(001)-oriented Ba₂MoO₄ surface (I4/mmm), 20.2 Å thick layer by DFT (r2SCAN) → mean distance to the closest neighbouring atom 2.234 angstrom, slab thickness between the outermost nuclei 17.76 angstrom, minimum nearest-neighbour distance 1.994 angstrom
(001)-oriented inverse perovskite Ba₃GeO surface (Pnma), 14.9 Å thick layer by hybrid DFT (HSE06) → mean distance to the closest neighbouring atom 2.781 angstrom, slab thickness between the outermost nuclei 14.09 angstrom, minimum nearest-neighbour distance 2.498 angstrom
RhPt2Bi4 (C2/m), (001) surface, 18.2 Å film by DFT (r2SCAN) → mean distance to the closest neighbouring atom 2.722 angstrom, slab thickness between the outermost nuclei 17.50 angstrom, minimum nearest-neighbour distance 2.653 angstrom
(100)-oriented SrNiGe₂ surface (Cmmm), 10.3 Å thick layer by DFT (r2SCAN) → mean distance to the closest neighbouring atom 2.607 angstrom, slab thickness between the outermost nuclei 8.719 angstrom, minimum nearest-neighbour distance 2.292 angstrom
(311)-oriented simple cubic polonium surface, 8.0 Å thick layer by DFT (r2SCAN) → mean distance to the closest neighbouring atom 3.069 angstrom, slab thickness between the outermost nuclei 6.579 angstrom, minimum nearest-neighbour distance 2.978 angstrom
(112̄0)-oriented CaPdCuGa surface (R3m), 8.6 Å thick layer by DFT (r2SCAN) → mean distance to the closest neighbouring atom 2.582 angstrom, slab thickness between the outermost nuclei 6.338 angstrom, minimum nearest-neighbour distance 2.456 angstrom
(101)-oriented Ti₂Ni₂Al surface (P4/mbm), 9.6 Å thick layer by DFT (r2SCAN) → mean distance to the closest neighbouring atom 2.404 angstrom, slab thickness between the outermost nuclei 8.935 angstrom, minimum nearest-neighbour distance 2.284 angstrom
(010)-oriented ordered TaNiGe₀.₅Si₀.₅ surface (Pmc2₁), 7.1 Å thick layer by DFT (r2SCAN) → mean distance to the closest neighbouring atom 2.403 angstrom, slab thickness between the outermost nuclei 5.875 angstrom, minimum nearest-neighbour distance 2.285 angstrom
Ta3WRu2, (101) film, about 9 Å thick ({310} on the underlying cubic axes), with Pt for the outermost Ru by DFT-PBEsol → mean distance to the closest neighbouring atom 2.667 angstrom, vertical distance between the top and bottom atoms 8.019 angstrom, nearest-neighbour separation between a substitutional atom and the host film 2.685 angstrom
Al (Fm-3m), (001) surface, 12.0 Å film by DFT (r2SCAN) → mean distance to the closest neighbouring atom 2.811 angstrom, slab thickness between the outermost nuclei 9.930 angstrom, minimum nearest-neighbour distance 2.810 angstrom
(101̄0)-oriented Y₃Ni₂AuIn₃ surface (P6̄2m), 6.5 Å thick layer by DFT (r2SCAN) → mean distance to the closest neighbouring atom 2.731 angstrom, slab thickness between the outermost nuclei 5.030 angstrom, minimum nearest-neighbour distance 2.609 angstrom
(101)-oriented Ti₄IrCo surface (P4/mmm), 11.5 Å thick layer by DFT (r2SCAN) → mean distance to the closest neighbouring atom 2.553 angstrom, slab thickness between the outermost nuclei 10.59 angstrom, minimum nearest-neighbour distance 2.392 angstrom
In2SnTeO8 (Cmmm), (010) surface, 3.5 Å film by hybrid DFT (HSE06) → mean distance to the closest neighbouring atom 1.988 angstrom, slab thickness between the outermost nuclei 2.513 angstrom, minimum nearest-neighbour distance 1.924 angstrom
(110)-oriented Ta₃Cr surface (P4/mmm), 4.5 Å thick layer by DFT (r2SCAN) → mean distance to the closest neighbouring atom 2.535 angstrom, slab thickness between the outermost nuclei 2.092 angstrom, minimum nearest-neighbour distance 2.469 angstrom
MgIn3Sn2, (010) film, about 14 Å thick (on the ordered crystal's own axes), with Ge for the outermost Sn by DFT-PBEsol → mean distance to the closest neighbouring atom 3.057 angstrom, vertical distance between the top and bottom atoms 11.96 angstrom, nearest-neighbour separation between a substitutional atom and the host film 2.835 angstrom
CrPd₃Cu₃, film with its surfaces parallel to the (0001) planes, ca. 11 Å thick, in the ordered crystal's own setting, outermost Cr sites occupied by Ti by DFT-PBEsol → mean distance to the closest neighbouring atom 2.518 angstrom, vertical distance between the top and bottom atoms 8.812 angstrom, nearest-neighbour separation between a substitutional atom and the host film 2.470 angstrom
NiF3, (11-20) film, about 10 Å thick, with Br for the outermost F by DFT-PBEsol → mean distance to the closest neighbouring atom 1.913 angstrom, vertical distance between the top and bottom atoms 14.05 angstrom, nearest-neighbour separation between a substitutional atom and the host film 2.518 angstrom
TaMoN (R3m), (11-20) surface, 5.9 Å film by DFT (r2SCAN) → mean distance to the closest neighbouring atom 1.999 angstrom, slab thickness between the outermost nuclei 4.893 angstrom, minimum nearest-neighbour distance 1.894 angstrom
(101)-oriented Ti₃Ru₂Pt surface (P4/mmm), 5.9 Å thick layer by DFT (r2SCAN) → mean distance to the closest neighbouring atom 2.486 angstrom, slab thickness between the outermost nuclei 4.489 angstrom, minimum nearest-neighbour distance 2.420 angstrom
(100)-oriented CeIr₂Sn₂ surface (P4/nmm), 6.6 Å thick layer by DFT-PBEsol → mean distance to the closest neighbouring atom 2.671 angstrom, slab thickness between the outermost nuclei 5.007 angstrom, minimum nearest-neighbour distance 2.504 angstrom
MgYAu2 (P63/mmc), (10-10) surface, 8.0 Å film by DFT (r2SCAN) → mean distance to the closest neighbouring atom 2.777 angstrom, slab thickness between the outermost nuclei 6.501 angstrom, minimum nearest-neighbour distance 2.679 angstrom
gallium fluoride, film with its surfaces parallel to the (101̄0) planes, approximately 7 Å thick, with Cl on the outermost F sites by DFT-PBEsol → mean distance to the closest neighbouring atom 1.854 angstrom, vertical distance between the top and bottom atoms 9.075 angstrom, nearest-neighbour separation between a substitutional atom and the host film 2.073 angstrom
(110)-oriented ScCuSnS₃ surface (Cmc2₁), 10.8 Å thick layer by hybrid DFT (HSE06) → mean distance to the closest neighbouring atom 2.375 angstrom, slab thickness between the outermost nuclei 11.00 angstrom, minimum nearest-neighbour distance 2.200 angstrom
(110)-oriented MoGeO₄ surface (I4₁md), 6.8 Å thick layer by DFT (r2SCAN) → mean distance to the closest neighbouring atom 1.812 angstrom, slab thickness between the outermost nuclei 6.884 angstrom, minimum nearest-neighbour distance 1.714 angstrom